Calculated properties

With LAK, we obtain for Mg4Bi2N [I4/mmm] a calculated E_gap of 0.0 eV.

With PBEsol, we obtain for SrCu2Se2 [C2/c] a G_VRH of 15.76 GPa, an isotropic Young's modulus in the Voigt–Reuss–Hill (VRH) scheme of 42.97 GPa, a ν_H of 0.363, a longitudinal wave velocity of the polycrystalline aggregate of 3.636 km/s and a transverse acoustic velocity v_T in polycrystalline form of 1.684 km/s.

Calculations on RaPtCl6 [R-3m] (-0.75% biaxial strain in the (0001) plane) with r2SCAN yield a median photon energy hν for optical transitions of 6.239 eV, a strain energy of 0.615 meV per atom and an average in-plane stress (tensile positive) of -0.295 GPa.

Calculations on Ga3Al2P4Sb [Imm2] with PBEsol yield a lowest optical phonon frequency at Γ (imaginary shown as negative) of 51.38 cm⁻¹.

Calculations on W2VS3Se3 [Cm] (+3% biaxial strain in the (100) plane) with LDA yield a calculated E_gap of 0.0 eV.

Calculations on Ba2Pd6GaAs [R-3m] (-1% uniaxial strain along [0001]) with AM05 (remark: doubtful: the average over energy may be far from the value at the Fermi level itself, and can even change the other way) yield an electronic density of states near the Fermi level (within about 0.2 eV) of 0.302 states/eV per atom.

Calculations on Ti3Pt [Cmcm] with HSE06 (remark: doubtful: it relaxed to a cell whose proportions differ from the given one's by over 8%) yield a lowest optical phonon frequency at Γ (imaginary shown as negative) of 57.31 cm⁻¹.

With WC, we obtain for Na2Li2ZrS2O2 [C2/m] a CBM effective mass of 1.55 mₑ.

Calculations on Ag2PbSSe2 [Cmc21] (on the lattice of Ag2SnSSe2) with PBEsol yield an electronic density of states near the Fermi level (within about 0.4 eV) of 0.436 states/eV per atom.

Calculations on LiYbAg2Sb2 [P-3m1] (+3% biaxial strain in the (0001) plane, other dimensions held) with HSE06 yield an electronic density of states near the Fermi level (within about 0.2 eV) of 0.338 states/eV per atom.

With r2SCAN, we obtain for Sc5Bi4Se [Immm] a volume per atom of 26 Å^3/atom.

With PET-OMat-S (machine-learned potential), we obtain for Hf4V5 [I4/mmm] a G_VRH of 13.92 GPa, an isotropic Young's modulus in the Voigt–Reuss–Hill (VRH) scheme of 40.10 GPa, an elastic stiffness constant C11 of 145.5 GPa, an elastic stiffness constant C12 of 93.14 GPa, an elastic stiffness constant C13 of 91.42 GPa and an elastic stiffness constant C33 of 162.8 GPa.

With HSE06, we obtain for BaSrPb [P4/nmm] (on the lattice of BaCaPb) a calculated minimum vertical band gap of 0.259 eV, a G_VRH of 15.29 GPa, an isotropic Young's modulus in the Voigt–Reuss–Hill (VRH) scheme of 39.44 GPa, an elastic stiffness constant C11 of 54.15 GPa, an elastic stiffness constant C12 of 11.77 GPa and an elastic stiffness constant C13 of 23.70 GPa.

With SevenNet-l3i5 (machine-learned potential), we obtain for ZrTiO4 [P2/c] (-1% biaxial strain in the (010) plane) a volume per atom of 11 Å^3/atom.

With PBEsol, we obtain for Na3AsSe3 [R3c] a CBM effective mass of 0.91 mₑ.

Calculations on Pd3C [R-3c] with PBEsol yield an electronic density of states near the Fermi level (within about 0.2 eV) of 0.449 states/eV per atom.

With r2SCAN, we obtain for LiBi [P63/mmc] (remark: doubtful) an electronic density of states near the Fermi level (within about 0.2 eV) of 0.368 states/eV per atom.

With LC-ωPBE, we obtain for orthorhombic SiS2 [Ibam] a calculated minimum vertical band gap of 9.826 eV.

Calculations on TiSOCl6 [P-1] (at 1 GPa) with LDA yield a calculated minimum vertical band gap of 2.246 eV.

With LDA+SOC, we obtain for V2CoNi3 [P4/mmm] a magnetic moment per atom of 0.4 μ_B/atom.

Calculations on a sheet of Ga2SeS with LDA+SOC (remark: doubtful) yield a CBM depth below vacuum of 4.1 eV.

With LDA, we obtain for GeBi2Sb2Te7 [P-3m1] (-1.5% uniaxial strain along [11-20]) a strain energy of 1.363 meV per atom and a uniaxial normal stress (compression negative) of -0.948 GPa.

With PBEsol, we obtain for CsErCdSe3 [Cmcm] an E_f of -1.3 eV/atom.

Calculations on CaCu4In2Sn [R-3m] with HSE03 yield an electronic density of states near the Fermi level (within about 0.2 eV) of 0.355 states/eV per atom.

Calculations on Cd3Be2Se4Te [R3m] (+3% uniaxial strain along [0001], other dimensions held) with HSE06 yield a calculated E_gap of 0.7 eV.

Calculations on Fe6Co3PdNi2 [P4/mmm] with PBEsol yield a lowest optical phonon frequency at Γ (imaginary shown as negative) of 59.48 cm⁻¹.

Calculations on SrAsH [R3m] (-0.75% biaxial strain in the (0001) plane) with r2SCAN yield a calculated E_gap of 0.9 eV.

Calculations on LaMnSiN [P4/nmm] (-3.6% uniaxial strain along [001], other dimensions held) with HSE06 yield an electronic density of states near the Fermi level (within about 0.2 eV) of 0.300 states/eV per atom, a spin polarization P close to the Fermi level of -27.37 % and a largest atomic spin magnetic moment of 2.875 μB.

With r2SCAN, we obtain for Hf5N4 [I4/m] (-3.6% biaxial strain in the (110) plane, other dimensions held) an average nearest-neighbor distance of 2.165 angstrom, a shortest N nearest-neighbour distance of 2.145 angstrom and a longest N–neighbour distance in the first coordination sphere of 2.248 angstrom.

Calculations on Li2MnCl4 [I-4] (spins parallel) with DD-r²SCANH yield a calculated E_gap of 7.8 eV.

With rVV10, we obtain for C4H20Cl6Ir2O6 [P-1] (+1.5% uniaxial strain along [100]) (remark: doubtful) a CBM effective mass of 3.58 mₑ.

Calculations on AgAlO2 [R-3m] (on the lattice of AgGaO2) with r2SCAN yield a bulk modulus B_0 of 117 GPa.